Compound, Symmetry, Case, Theory, Remark, Result
TaW5 intermetallic, C2/m, "(100) facet, d_slab = 19.0 Å", hybrid DFT (HSE06), -, computed energy band gap 0.00 eV
ordered Hf0.75Zr0.25Se1.5Te0.5, P2/m, "neutral H interstitial, 24-atom supercell, elemental reference states", rVV10, -, ΔE_f 0.78 eV
CNOTi6, P4_2nm, -, DFT (r2SCAN), -, bulk modulus B 202 GPa
TiTaSn intermetallic, I4/mmm, "(001) facet, d_slab = 7.3 Å", hybrid DFT (HSE06), -, work function 4.17 eV
rhodium platinum germanide RhPtGe, F-43m, "Ni incorporated on the Rh sublattice, 1 of 8 replaced", r2SCAN+rVV10, -, substitution energy 0.54 eV
cesium thallium vanadium selenide Cs2TlVSe4, I-42m, "(001) facet, d_slab = 11.5 Å", r2SCAN+SOC, doubtful: it includes the strain energy of another functional's geometry, specific surface energy 0.18 J m-2
manganese cobalt telluride MnCoTe2, P-4m2, "isolated sheet, layer number N = 1", DFT (LDA), doubtful: it includes the strain energy of another functional's geometry, ΔE_f 0.11 eV per atom
ordered Sn0.5Ge0.5Se, P2_1/c, "neutral Ge-on-Se antisite defect (next to 2 Ge and 1 Sn), 32-atom supercell, elemental reference states", vdW-DF2, doubtful: it includes the strain energy of another functional's geometry, ΔE_f 2.17 eV
Zr2Sn intermetallic, I4/mmm, "(100) facet, d_slab = 9.3 Å", DFT (PBEsol), -, specific surface energy 1.92 J m-2
titanium tin platinum sulfide TiSn2PtS8, P2/m, "neutral H interstitial, 24-atom supercell", r2SCAN+D3(BJ)-ATM+SOC, -, density of states within about 0.4 eV of the Fermi energy 0.141 states/eV per atom
ordered Sr1.25Ca0.75Si, Pm, "neutral Sr monovacancy (site 1 of 5), 24-atom supercell", DFT (PBEsol), "doubtful: the moment doesn't fit the electron count, so bands are partly filled on this k-mesh", total spin moment m_s of the cell 1.187 μ_B; maximum site-projected spin moment 0.173 μ_B
strontium zirconium oxide SrZrO3, C2/c, "(001) facet, d_slab = 8.3 Å", DFT (r2SCAN), -, ionisation energy 6.07 eV
Heusler AlCu2Ti, -, "Li incorporated on the Al sublattice, 1 of 8 replaced", DFT (r2SCAN), -, density of states within about 0.4 eV of the Fermi energy 0.369 states/eV per atom
IrPt, P4/nmm, "(100) surface, 5.5 Å film", r2SCAN+SOC, -, work function 5.57 eV
BaCu2Sb2Se6, P-1, "(010) facet, d_slab = 6.8 Å", PET-OMat-S (machine-learned potential), -, specific surface energy 0.08 J m-2
niobium chromium telluride NbCrTe5, P2_1/m, "(010) facet, d_slab = 9.3 Å", DFT (r2SCAN), -, magnetic moment 0.37 μ_B/atom